formula  case  functional  remark  on-site force constant of Cr along the softest direction [eV/Å²]  middle eigenvalue of the on-site force-constant matrix of Cr [eV/Å²]  largest eigenvalue of the on-site force-constant matrix of Cr [eV/Å²]
zincblende Ge0.5Si0.5  point defect Cr_Ge, ordered cell, defect charge -1, 2S = 3  DFT-PBEsol  rough, as its electronic state depends on the k-points  10.4  10.4  12.9